[PBEsol on HSE06 geometries] zirconium silicate (ZrSiO4) in No. 141, F_O-Y_Zr associate, charge +1, spin 1/2, about C1 symmetry, nucleus: Y with 7 O at 2.15 to 2.62 Å and 1 F at 2.34 Å, part of the defect, 2.62 Å from the atom with the most spin (remark: the isotropic part lacks core polarization): isotropic ⁸⁹Y hyperfine coupling a = 2.02 MHz, axial ⁸⁹Y hyperfine coupling b (A∥ = a + 2b) = -0.91 MHz
[r2SCAN] amorphous In-Ga-Zn oxide (In:Ga:Zn = 3:1:1), In atom (bonded to 6 O; 3.71 Å from the defect) (the lower in coupling of 2 such) at an O vacancy holding one H (charge -1; as H on metal; the missing O was bonded to 2 In, 1 Ga and 1 Zn; nearest metals Zn at 2.0 Å, Ga at 2.1 Å, In at 2.3 Å, In at 2.5 Å and In at 3.2 Å) (remark: such values missed their lab check, which had only other elements; a learned potential made the glass; it may ionize in a larger cell; metals trap two of the electrons, and in HSE06 such forms are almost never as stable as charge +1): quadrupole coupling C_Q of ¹¹⁵In = -94 MHz, field-gradient asymmetry η = 0.67
[r2SCAN ΔSCF on HSE06 geometries] amorphous HfO2 on amorphous Al2O3, O atom (bonded to 4 Hf at 2.00 to 2.37 Å; 2.2 Å from the defect's centre; 2.2 Å into the amorphous HfO2 from the interface) at an O vacancy (charge 0; 0.5 Å into the amorphous HfO2 from the interface) in a stack (remark: atoms' shifts narrowly missed their lab check; one small model of the interface): core-level O 1s binding-energy shift (relative to the mean line inside the amorphous HfO2 without the defect) = 0.81 eV
[r2SCAN] amorphous In-Ga-Zn oxide (In:Ga:Zn = 1:1:4), O atom (bonded to 1 Ga and 3 Zn; 3.88 Å from the defect) at interstitial H (charge -1; as a hydroxyl; nearest metals Zn at 2.5 Å, Zn at 2.5 Å, Zn at 2.5 Å, Zn at 2.8 Å and Ga at 3.2 Å) (remark: such values missed their lab check; a learned potential made the glass; it may ionize in a larger cell; metals trap two of the electrons, and in HSE06 such forms are almost never as stable as charge +1): quadrupole coupling C_Q of ¹⁷O = 2.43 MHz, field-gradient asymmetry η = 0.73
[rev-vdW-DF2] CH3OH on the (0001) face of ruthenium precovered by 1,3-cyclohexadiene at 1.9 per nm², 1.59 nm² cell, chd: 1,3-cyclohexadiene: shortest bond from adsorbate O to surface Ru = 2.33 Å, C-H bond length within the adsorbate = 1.10 Å, C-O bond length within the adsorbate = 1.44 Å, O-H bond length within the adsorbate = 0.99 Å
[optB88-vdW on rev-vdW-DF2 geometries] clean Nb(110), ordered monolayer of the amine C8H19N (R-NH2 → RNH2*, R = octyl), packing density 4.34 molecules/nm², 1 per supercell (remark: not checked against measurements): reaction energy per molecule (from the uncoated surface and the gas, negative if favourable) = -1.77 eV
[HSE06 on r2SCAN geometries] amorphous In-Ga oxide (In:Ga = 1:5), Ga atom (bonded to 5 O; to 4 O without the defect; 3.16 Å from the defect) at interstitial H (charge -1; as a hydroxyl; nearest metals Ga at 2.2 Å, Ga at 2.4 Å, In at 2.7 Å, In at 3.0 Å and Ga at 3.2 Å) (remark: such values missed their lab check; a learned potential made the glass; metals trap two of the electrons, and in HSE06 such forms are almost never as stable as charge +1; includes a lasting rearrangement of the glass): quadrupole coupling C_Q of ⁷¹Ga = 17.4 MHz
[DD-PBE0 on HSE06 geometries] baddeleyite-type hafnium oxide, C_O-Zr_Hf associate, charge +3, spin 1/2, on the O site with 3 Hf at a mean 2.08 Å, about C1 symmetry, nucleus: Zr with 6 O at 2.01 to 2.22 Å and 1 C at 2.63 Å, part of the defect, 2.63 Å from the atom with the most spin (remark: the isotropic part lacks core polarization): axial ⁹¹Zr hyperfine coupling b (A∥ = a + 2b) = -0.81 MHz
[r2SCAN ΔSCF on r2SCAN+rVV10 geometries] bare In0.5Ga0.5As(110), surface As atom (bonded to Ga and In, and to N of the adsorbate; 1.2 Å above the adsorbate-free surface's top heavy atom) beside reacted NF3 (split into F2N (on As) and F (on Ga and In)), coverage 0.69 per nm² (remark: its lab check passed, but had no case like this; the alloy is an ordered stand-in; its calibration, in a metal, may not carry over; other products may be lower): core-level As 3d5/2 binding energy (from the vacuum level of the adsorbate-free surface, calibrated to one measured line) = 46.03 eV
[r2SCAN ΔSCF on r2SCAN+rVV10 geometries] clean Co(0001), N atom (bonded to 2 N, and to Co of the surface) of intact adsorbed benzotriazole, θ = 1.19 nm⁻² (remark: not checked against measurements): core-level N 1s binding-energy shift (relative to N bonded to 2 N in gaseous benzotriazole, after adding the adsorbate-free surface's work function) = -1.81 eV, initial-state part of the N 1s shift (relative to N bonded to 2 N in gaseous benzotriazole, after adding the adsorbate-free surface's work function) = 1.61 eV, final-state (screening) part of the N 1s shift (relative to N bonded to 2 N in gaseous benzotriazole, after adding the adsorbate-free surface's work function) = -3.42 eV
[PBEsol on rescaled r2SCAN geometries] zirconium trialuminide (Al3Zr) in No. 139, freestanding 0.42 nm (110) film, D0_23, 3-layer slab, both surfaces Al-terminated, T = 300 K, transport along [1-10] (remark: not checked against measurements; partly reconstructed from the ideal cut; very sensitive to the Fermi level): ballistic conductance per width = 2.57 G₀/nm, ballistic conductance per cross-sectional area = 0.471 ×10¹⁵ S/m², ratio to the bulk's ballistic conductance per area = 1.08, ratio to the bulk's conductivity (at the same constant relaxation time) = 0.837
[r2SCAN+rVV10] a single Ti adatom on Mo(110) under 1.5% of biaxial tension (remark: not checked against measurements): hopping diffusion barrier in the easiest direction = 0.370 eV
[LAK on r2SCAN geometries] indium zinc oxide (amorphous, 1 In per 2 Zn), O atom (bonded to 1 In and 3 Zn; 3.52 Å from the defect) at interstitial H (charge +1; as a hydroxyl; nearest metals Zn at 2.4 Å, Zn at 2.4 Å, Zn at 2.5 Å, Zn at 2.6 Å and In at 2.6 Å) (remark: such values missed their lab check; a learned potential made the glass; the sign means little, as η is near 1): quadrupole coupling C_Q of ¹⁷O = -1.72 MHz
[HSE06 on r2SCAN geometries] gallium arsenide (GaAs) in No. 216, substitutional P on the Ga site at the Ga-core 90° Shockley partial, Burgers vector 1/6⟨112⟩, line along ⟨110⟩, glide plane (111), core structure: glide set, with the double-period reconstruction, one defect per 16.0 Å of line (remark: not checked against measurements): most stable charge state (at the core, Fermi level at mid-gap) = 2 e, most stable charge state (in the bulk, Fermi level at mid-gap) = 2 e, transition level above the bulk valence band (+2/+1, in the bulk) = 0.74 eV, transition level above the bulk valence band (+1/0, in the bulk) = 0.89 eV
[CCSD(T)//ωB97X-D3(BJ)] the gas-phase dissociative electron attachment e⁻ + PdCp(allyl) → PdCp + allyl⁻ (remark: not checked against measurements; a structure keeps a stray imaginary mode): thermochemical threshold energy at 0 K = 2.83 eV
[HSE06] MgZn7Se8 (magnesium zinc selenide) in No. 216, Zr_Zn, alloy with ordered site occupancy, 4b crystallographic site with 4 adjacent selenium atoms, 2.47 Å away on average: distance from the Zr atom to its nearest neighbour, Se (charge +2) = 2.55 Å, displacement of the Zr atom from the lattice site (charge +2) = 0.04 Å, distance from the Zr atom to its nearest neighbour, Se (charge +1) = 2.61 Å, displacement of the Zr atom from the lattice site (charge +1) = 0.03 Å, distance from the Zr atom to its nearest neighbour, Se (charge 0) = 2.65 Å, displacement of the Zr atom from the lattice site (charge 0) = 0.00 Å
[transition-state theory with Eckart tunneling on ωB97M-V//ωB97X-D3(BJ)] gas-phase reaction MoCp2 + B(OH)(OSiH3)2 → MoH(OB(OSiH3)2)Cp2, second reactant: a molecular model of boron's hydroxyl; surface modeled: silica (remark: not checked against measurements; needs a change of spin, so may be far slower; another path, which needs no crossing of spins, may set the rate): log10 of the reaction probability per collision (100 °C, singlet path, high-pressure limit) = -12.9, log10 of the reaction probability per collision (200 °C, singlet path, high-pressure limit) = -11.7, log10 of the reaction probability per collision (300 °C, singlet path, high-pressure limit) = -10.9, log10 of the reaction probability per collision (400 °C, singlet path, high-pressure limit) = -10.3
[RPBE//rev-vdW-DF2] reaction Rh(EtCp)(cod)* → Rh(cod)* + (EtCp)* on Rh(100), cod: 1,5-cyclooctadiene (remark: this method puts whole depositions too far uphill; an adsorbed state has a lower form, perhaps behind a barrier): reaction energy (each species adsorbed separately) = -2.15 eV
[r2SCAN] NbC in Fm-3m, Pt on C's site, rich limits set by the pure elements or spontaneous vacancies, ignoring other compounds (remark: not checked against measurements): solution energy (Nb-rich, Pt from bulk Pt) = 3.15 eV, solution energy (C-rich, Pt from bulk Pt) = 3.21 eV
[r2SCAN+rVV10] polar orthorhombic (Pca21) HfO2 with Y on 6.25% of the cation sites and Ta on 6.25% of the cation sites, (001) layer under equibiaxial strain of +2%, one Hf28Y2Ta2O64 special quasi-random cell, domain-wall-free switching through Pbcm with oxygen displaced across the cation layers (remark: this method missed its lab check; real films switch at far lower fields): intrinsic coercive field from the path's steepest slope (forward) = 16.6 MV/cm, intrinsic coercive field from the path's steepest slope (backward) = 16.8 MV/cm
[DD-PBE0 on HSE06 geometries] HZO (HfZrO4) in No. 7, Ti_Hf-H_i associate, polar orthorhombic phase, Hf and Zr in alternate (001) planes, charge -2, spin 1/2, about C1 symmetry, nucleus: H with 1 Zr at 1.96 Å, 1 Hf at 1.98 Å and 2 O at 2.13 to 2.15 Å, part of the defect, 2.59 Å from the atom with the most spin: isotropic ¹H hyperfine coupling a = -1.77 MHz, axial ¹H hyperfine coupling b (A∥ = a + 2b) = 4.91 MHz, net spin on the atom (in its Voronoi cell) = 0.007 electrons
[RPBE//rev-vdW-DF2] the reaction CH3CCHCCH* → CH3CCHC* + CH* on Al-terminated Ni2Al3(10-11): activation barrier from the adsorbed reactant = 1.50 eV
[binary-encounter-Bethe (BEB) theory on G0W0 levels//ωB97X-D3(BJ)] gaseous BH3, name: borane (remark: this method missed its lab check): peak total electron-impact ionization cross section = 3.23 Å²
[HSE06 on r2SCAN geometries] indium zinc oxide (amorphous, 5 In per 1 Zn), O atom (bonded to 3 In; 2.90 Å from the defect) at an O vacancy holding one H (charge +1; as H on metal; the missing O was bonded to 4 In; nearest metals In at 2.0 Å, In at 2.4 Å, In at 2.5 Å, In at 2.7 Å and Zn at 3.1 Å) (remark: such values missed their lab check; a learned potential made the glass): quadrupole coupling C_Q of ¹⁷O = 2.97 MHz
[ωB97M-V/SMD//B3LYP-D4] aqueous cleavage of the Sn-O bond of Sn(OH)3-OIn(OH)2(H2O) (a cluster model of an oxide of In, Ga, Zn or Sn, such as IGZO or ITO) by HF with H3O⁺, 3 additional explicit water molecules, 1 M preassociated etchant, incoming ligand binds to the metal first (remark: this method missed its lab check; includes the metal's uptake of water; the metal may hold too few waters; forms with a further bridge, which can be much lower, were left out): electronic energy of the first intermediate relative to the separated reactants (with the bond whole and a new group other than water on the metal) = -270.0 kJ/mol, electronic energy of the second transition state relative to the separated reactants (2 H transfers) = -208.5 kJ/mol, electronic energy of the second intermediate relative to the separated reactants (with the bond whole and a new group other than water on the metal) = -223.2 kJ/mol, electronic energy of the third transition state relative to the separated reactants (Sn-O breaks) = -216.1 kJ/mol
[r2SCAN] cobalt aluminide (CoAl) in No. 221, fully relaxed (110)[1-11] shear deformation (remark: run without spin, though a magnetic state lies lower at the highest stress): strain energy (at 21% shear strain) = 140.1 meV/atom, strain energy (at 24.5% shear strain) = 178.2 meV/atom, strain energy (at 28% shear strain) = 216.4 meV/atom, strain energy (at 31.5% shear strain) = 254.1 meV/atom
[PBEsol (partly with r2SCAN force constants) + T-matrix and Boltzmann transport] zinc oxide (ZnO), Cr_Zn, defect conc. 1E20/cm3, q = +2, 2 unpaired e⁻, directional avg., excl. free-carrier scattering (remark: the same calculation in r2SCAN missed its lab check on dopants that give free carriers; the defect's scattering is probably a little low; leaves out scattering by the defect's spin or reorientation): lattice thermal conductivity at 300 K (with only the defect's force-constant change) = 35.6 W/(m K)
[r2SCAN+rVV10] amorphous SiBCN network in which 8% of the atoms are hydrogen (simulation cell Si28B24N54C8H10), one NO molecule, most stable location in one simulation box, center-to-nearest-atom distance in undisturbed glass: 2.62 Å, shortest contact: O···H 2.24 Å (remark: not checked against measurements; the glass is a bond-switching model; the search can miss sites where the gas takes an electron or reacts; for the intact gas, which may also react with the glass; a structure isn't fully relaxed; another electronic state may be lower): solution energy (from the free gas, negative if bound) = -0.43 eV, zero-point correction to the solution energy = 0.01 eV
[CCSD(T)//ωB97X-D3(BJ)] e + SiCl2(THF) → SiCl(THF) + Cl⁻ (dissociative attachment, gas phase), thf: tetrahydrofuran (remark: not checked against measurements): thermochemical threshold energy at 0 K = 0.91 eV
[RPBE] W_Si substitutional defect at the coincidence-site-lattice interface of Si-terminated CoSi2(111) and Ru(0001), 1 solute per 0.86 nm², 7:13 surface unit cell match, twist angle 5.2°, Ru strain 2% and 2% (remark: the same calculation in r2SCAN missed its lab check; an idealized interface, with no sites tried inside the Ru; the conductor would break within itself first): Rice-Wang change in the work of separation per solute atom (negative if embrittling) (solute on the CoSi2 fracture surface) = -0.27 eV
[r2SCAN] CaO in Fm-3m, in shear on (110) along [1-10], other stresses relaxed: strain energy (at 1.4% shear strain) = 0.7 meV/atom, strain energy (at 3.5% shear strain) = 4.5 meV/atom, strain energy (at 7% shear strain) = 17.5 meV/atom, strain energy (at 10.5% shear strain) = 38.1 meV/atom
[RPBE] Mn_3 cluster on the clean TiC(100) surface, most stable configuration found, no reaction with the surface (remark: the same calculation in r2SCAN+rVV10 missed its lab check): binding energy per atom against isolated adatoms (positive if bound) = 0.66 eV, energy to detach one atom as an isolated adatom = 1.04 eV, binding energy per atom against free atoms (positive if bound) = 2.19 eV